Computed values

At the PBE level, ordered Mg0.4Cd0.2Zn0.4O (R3m) (+1% uniaxial strain along [11-20]) shows a mean electron effective mass of 0.21 m_e.
At the PBE+D3(BJ) level, ordered Hf0.5Zr0.5S0.5Se1.5 (P3m1) (-1.5% biaxial strain in the (0001) plane) shows a lowest optical phonon at the zone centre (negative if imaginary) of 28.06 cm⁻¹.
According to r2SCAN, a freestanding sheet of Sb2 Se1 Te2 has a calculated band gap of 0.86 eV.
According to PET-OMat-S+D3(BJ) (machine-learned potential), pyrochlore Y2Mn2O7 (-1.5% uniaxial strain along [001]) has an energy relative to the unstrained cell of 2.137 meV/atom and a uniaxial stress, positive in tension of -4.033 GPa.